Computed values

r2SCAN gives LaCu$_{3}$Ga$_{2}$ intermetallic (space group No. 65) an absorptive part of the interband relative permittivity at 0.5 eV of 46, an absorptive part of the interband relative permittivity at 0.75 eV of 38, an absorptive part of the interband relative permittivity at 1 eV of 24, an absorptive part of the interband relative permittivity at 1.25 eV of 22, an absorptive part of the interband relative permittivity at 1.5 eV of 22 and an absorptive part of the interband relative permittivity at 2 eV of 19.
r2SCAN gives Sr3AgAl3Ge2 (space group P-62m) an absorptive part of the interband relative permittivity at 0.5 eV of 10, an absorptive part of the interband relative permittivity at 0.75 eV of 15, an absorptive part of the interband relative permittivity at 1 eV of 36, an absorptive part of the interband relative permittivity at 1.25 eV of 37, an absorptive part of the interband relative permittivity at 1.5 eV of 25 and an absorptive part of the interband relative permittivity at 2 eV of 29.